Computed values

Formula & Space group & Case & Method & Result \\
\hline
CuZn₂O₃ & P3m1 & - & GGA-PBE & mean density of states in a window of roughly ±0.2 eV centred on EF 0.484 states/eV per atom \\
ordered Bi₂S₁.₅Te₁.₅ & - & 2D form, both in-plane lattice constants changed by +0.8% & PBE+D3(BJ) & ionization potential 5.5 eV \\
SnPbCd₂Zn₄Te₈ & Pm & (010) biaxial strain, ε = +2.4% & PET-MAD-S 1.6 (machine-learned potential) & V/N 34 A^3/atom \\
HfNb₃N₄ & Pmm2 & (010) biaxial strain, ε = +1.5% & LDA & mean density of states in a window of roughly ±0.2 eV centred on EF 0.348 states/eV per atom \\